DFT (r2SCAN) predicts that BaSnO2 (space group C2/c) has a net moment of 0.0 μB/atom. r2SCAN+rVV10 predicts that Rb2PbF6 (space group P-3m1) has a net moment of 0.0 μB/atom. DFT (r2SCAN) predicts that Ba2CdBi (space group Fm-3m) has a net moment of 0.0 μB/atom. DFT (r2SCAN) predicts that NaHoTi2O6 (space group P21/m) (remark: 4f moments left out) has a net moment of 0.0 μB/atom. r2SCAN+D3 predicts that BaGa2Cl4 (space group P4/mmm) has a net moment of 0.0 μB/atom. r2SCAN+rVV10 gives Rb2S2 (space group P-62m) a net moment of 0.0 μB/atom. DFT (r2SCAN) predicts that Sr2GaSiC6 (space group P-6m2) has a net moment of 0.0 μB/atom. DFT (r2SCAN) gives BaCdSn (space group P-62m) a net moment of 0.0 μB/atom. DFT (r2SCAN) predicts that Rb2SrTa2O7 (space group I4/mmm) has a net moment of 0.0 μB/atom. r2SCAN+rVV10 predicts that NaSb (space group Cmcm) has a net moment of 0.0 μB/atom. r2SCAN+rVV10 predicts that PNCl2 (space group Cmc21) has a net moment of 0.0 μB/atom. DFT (r2SCAN) predicts that SrRhSi (space group P213) has a net moment of 0.0 μB/atom. DFT (r2SCAN) predicts that RbBF4 (space group I41/amd) has a net moment of 0.0 μB/atom. DFT (r2SCAN) gives NaZnAs (space group Pca21) a net moment of 0.0 μB/atom. hybrid DFT (HSE06) predicts that NaTlO (space group R-3m) has a net moment of 0.0 μB/atom. DFT (r2SCAN) predicts that Hf3Zr3CoIn2 (space group P-62m) (remark: the magnetic order is undecided) has a net moment of 0.1 μB/atom.